Computed values

When TiTaNbCo9 (P4mm) (-1.5% biaxial strain in the (110) plane) is calculated with GGA-PBEsol, the unit-cell parameter a is 3.560 angstrom, the c-axis lattice parameter is 10.52 angstrom, the density is 10.62 g cm⁻³, the mean distance to the closest neighbouring atom is 2.476 angstrom, the smallest first-neighbour distance of niobium is 2.485 angstrom and the maximum first-shell Nb–neighbour separation r_max is 2.549 angstrom.
When Pt3IrSi4 (Pm) (+1.5% biaxial strain in the (001) plane) is calculated with GGA-PBE, the unit-cell parameter a is 5.636 angstrom, the lattice parameter b is 3.664 angstrom, the c-axis lattice parameter is 5.944 angstrom, the density is 12.04 g cm⁻³, the mean distance to the closest neighbouring atom is 2.430 angstrom and the smallest first-neighbour distance of platinum is 2.419 angstrom.
When TiRuO4 (P21/c) ((010)-plane biaxial strain: +3%) is calculated with GGA-PBE, the unit-cell parameter a is 5.048 angstrom, the lattice parameter b is 4.750 angstrom, the c-axis lattice parameter is 5.070 angstrom, the density is 5.819 g cm⁻³, the mean distance to the closest neighbouring atom is 1.987 angstrom and the smallest first-neighbour distance of oxygen is 1.986 angstrom.
When TaSbO5 (I4mm) (external pressure of 5 GPa) is calculated with GGA-PBEsol, the unit-cell parameter a is 5.260 angstrom, the c-axis lattice parameter is 8.954 angstrom, the density is 5.130 g cm⁻³, the mean distance to the closest neighbouring atom is 1.872 angstrom, the smallest first-neighbour distance of oxygen is 1.829 angstrom and the maximum first-shell O–neighbour separation r_max is 1.907 angstrom.
We ran PBE+D3(BJ) on AuGaSTe (R3m) (external pressure of 1.5 GPa) and found that its unit-cell parameter a is 4.164 angstrom, its c-axis lattice parameter is 19.83 angstrom, its density is 7.133 g cm⁻³, its mean distance to the closest neighbouring atom is 2.392 angstrom, its smallest first-neighbour distance of gallium is 2.235 angstrom and its maximum first-shell Ga–neighbour separation r_max is 2.235 angstrom.
We ran rev-vdW-DF2 on MoReS4 (P-6m2) and found that its unit-cell parameter a is 3.171 angstrom, its c-axis lattice parameter is 12.16 angstrom, its density is 6.437 g cm⁻³ and its mean distance to the closest neighbouring atom is 2.408 angstrom.
We ran DFT-LDA on SnSi4C3Ge2 (R3m) and found that its unit-cell parameter a is 3.449 angstrom, its c-axis lattice parameter is 43.65 angstrom, its density is 4.568 g cm⁻³, its mean distance to the closest neighbouring atom is 2.014 angstrom, its smallest first-neighbour distance of silicon is 1.859 angstrom and its maximum first-shell Si–neighbour separation r_max is 2.324 angstrom.
When Nb2V2CN3 (Imm2) (-1.5% uniaxial strain along [001]) is calculated with r²SCAN, the unit-cell parameter a is 2.905 angstrom, the lattice parameter b is 11.05 angstrom, the c-axis lattice parameter is 4.893 angstrom, the density is 7.229 g cm⁻³, the mean distance to the closest neighbouring atom is 2.105 angstrom and the smallest first-neighbour distance of niobium is 2.114 angstrom.
When Ti2N2S (Cmc21) is calculated with GGA-PBEsol, the unit-cell parameter a is 11.29 angstrom, the lattice parameter b is 5.900 angstrom, the c-axis lattice parameter is 5.298 angstrom, the density is 2.932 g cm⁻³, the mean distance to the closest neighbouring atom is 1.967 angstrom and the smallest first-neighbour distance of nitrogen is 1.889 angstrom.
We ran GGA-PBEsol on PZT 50/50 (Imm2) and found that its unit-cell parameter a is 5.722 angstrom, its lattice parameter b is 8.024 angstrom, its c-axis lattice parameter is 5.803 angstrom, its density is 8.096 g cm⁻³ and its mean distance to the closest neighbouring atom is 2.035 angstrom.
When Pt2InAs (Pmn21) is calculated with GGA-PBEsol, the unit-cell parameter a is 3.703 angstrom, the lattice parameter b is 6.297 angstrom, the c-axis lattice parameter is 6.088 angstrom, the density is 13.57 g cm⁻³ and the mean distance to the closest neighbouring atom is 2.568 angstrom.
We ran PBE+U on CaHgFeF6 (P-31c) and found that its unit-cell parameter a is 5.858 angstrom and its c-axis lattice parameter is 9.473 angstrom.